GGA-PBEsol gives Si_{Ga} in a sheet of ordered In₀.₅Ga₀.₅Se (1 in 9) (remark: doubtful) a total magnetic moment per cell of 0.495 μB and a maximum atom-resolved spin moment of 0.028 μB.
LDA gives In substituting for Sn in HfSnS2Se2 (P3m1) (1 in 4) (remark: doubtful: the moment doesn't fit the electron count, so bands are partly filled on this k-mesh) a total magnetic moment per cell of 0.778 μB and a maximum atom-resolved spin moment of 0.112 μB.
GGA-PBEsol gives neutral Nb_{V} in VNbC₂ (P6̄m2) (36-atom cell) (remark: doubtful) a total magnetic moment per cell of 0.620 μB.
PBEsol+D3(BJ) gives neutral V_{Cd} (site 4 of 4) in MgCd₄ZnSe₆ (Cm) (36-atom cell) (remark: doubtful: the moment doesn't fit the electron count, so bands are partly filled on this k-mesh) a total magnetic moment per cell of 0.944 μB and a maximum atom-resolved spin moment of 0.238 μB.
GGA-PBEsol predicts that Sn_{As} (site 1 of 2) in ordered AlP₀.₆As₀.₄ (R3m) (1 in 6) (remark: doubtful: it relaxed to a cell whose proportions differ from the given one's by over 8%) has a total magnetic moment per cell of 0.556 μB and a maximum atom-resolved spin moment of 0.117 μB.
r²SCAN predicts that Cl_{Se} (6-fold site) in Gd₄TiO₄Se₄ (C2/m) (12.5% Cl) (remark: doubtful) has a total magnetic moment per cell of 56.33 μB and a maximum atom-resolved spin moment of 6.847 μB.
GGA-PBEsol gives neutral V_{Sb} in GaBAsSb (R3m) (28-atom cell) (remark: doubtful) a total magnetic moment per cell of 0.999 μB.
GGA-PBE predicts that Si_{Al} in chalcopyrite CuAlS₂ (1 in 8) (remark: doubtful) has a total magnetic moment per cell of 0.110 μB and a maximum atom-resolved spin moment of 0.021 μB.
PBE+D3(BJ) gives neutral V_{Cd} in cubic spinel CdIn₂O₄ (28-atom cell) a total magnetic moment per cell of 2 μB and a maximum atom-resolved spin moment of 0.522 μB.
GGA-PBE predicts that neutral Cuᵢ in ordered Ge₂.₅Si₀.₅N₄ (I4̄) (28-atom cell) (remark: doubtful: the moment doesn't fit the electron count, so bands are partly filled on this k-mesh) has a total magnetic moment per cell of 0.798 μB and a maximum atom-resolved spin moment of 0.099 μB.
GGA-PBEsol predicts that Au_{Mg} in MgCd₃S₂Se₂ (P3m1) (1 in 4) (remark: doubtful: the moment doesn't fit the electron count, so bands are partly filled on this k-mesh) has a total magnetic moment per cell of 0.559 μB and a maximum atom-resolved spin moment of 0.131 μB.
GGA-PBE gives neutral V_{Ge} in PbGeO₄ (Pmn2₁) (24-atom cell) a total magnetic moment per cell of 4 μB and a maximum atom-resolved spin moment of 0.826 μB.
LDA gives Bi_{Te} (next to 3 W) in WMoSe₂Te₂ (P3m1) (1 in 8) (remark: doubtful) a total magnetic moment per cell of 0.001 μB and a maximum atom-resolved spin moment of 0.000 μB.
vdW-DF-cx gives In_{Ti} (site 1 of 2) in HfZrTi₂O₈ (Pmm2) (1 in 4) (remark: doubtful) a total magnetic moment per cell of 0.158 μB and a maximum atom-resolved spin moment of 0.037 μB.
PBE+D3(BJ) predicts that neutral In_{Se} in β-InSe (32-atom cell) (remark: doubtful) has a total magnetic moment per cell of 0.344 μB and a maximum atom-resolved spin moment of 0.044 μB.
AM05 predicts that Sb_{Sn} in Mg₂SnGeO₆ (R3) (1 in 4) has a total magnetic moment per cell of 0.925 μB and a maximum atom-resolved spin moment of 0.214 μB.